Simulation summary

1. KSbN₂ in Fd3̄m: r2SCAN+rVV10 (remark: doubtful) harmonic mean of the directional hole effective masses 1.562 m_0
2. CF2O3S2 in P3121: HSE06+D3(BJ) calculated min. direct gap 4.203 eV
3. BaKAs in P6̄2m: PBEsol electron band mass 0.16 m_0
4. K2HfTaO6 in I4/mmm: PBEsol V/N 13 Å3/atom
5. ZnCdGeSe₄ in I4̄, -4.5% biaxial strain in the (001) plane: PBEsol V/N 24 Å3/atom
6. ordered Ta₀.₅Nb₀.₅ in Pmm2: PBEsol cell parameter a 4.626 Å, b 4.629 Å, c lattice constant 6.574 Å, calculated density 12.92 g/cc, average nearest-neighbor distance 2.835 Å
7. MoRh3Al2 in P4/mmm: PBEsol ΔE_f -0.8 eV per atom
8. BiVO₃ in Pm3̄m: r2SCAN (remark: not the ground state) magnetic moment 0.4 μB/atom
9. Bi₈Te₃ in R3̄m: SevenNet-0+D3(BJ) (machine-learned potential) arithmetic mean of the Voigt and Reuss shear moduli 13.72 GPa, isotropic Young's modulus in the Voigt–Reuss–Hill (VRH) scheme 37.17 GPa, C11 66.65 GPa, C12 27.95 GPa, C13 38.28 GPa, C33 44.92 GPa
10. ZnRu₄Hf₃ in R3̄m, +1% biaxial strain in the (0001) plane: PBEsol density of states within about 0.2 eV of the Fermi energy 0.481 states/eV per atom, E_strain 3.368 meV/atom, average in-plane stress (tensile positive) 3.499 GPa
11. WMo2S6, sheet, +3% biaxial strain in its plane: PET-OMat-S (machine-learned potential) E_strain 24.38 meV/atom, mean normal membrane stress (tension positive) 4.274 N/m
12. In₂S₃ in Cc, -4.5% uniaxial strain along [010]: MACE-MPA-0 (machine-learned potential) E_strain 5.033 meV/atom, uniaxial stress σ (positive in tension) -1.187 GPa